Calculated properties

[DFT-r2SCAN] interstitial Ga near the interface of amorphous SiO₂ on amorphous InGaZnO₄ (model 2), 0.9 Å into the amorphous InGaZnO4 from interface 2, bonded to 5 O at charge +3, bonded to 3 O + 1 Si at charge +1 (remark: one site in one model; one charge is only metastable; the glass itself may hold the carrier; includes a wider rearrangement of the stack; not converged with the cell's size; an unsure charge correction; the same calculation in HSE06 missed its lab check): (+3/+1) charge transition level above the VBM of amorphous InGaZnO₄ = 2.05 eV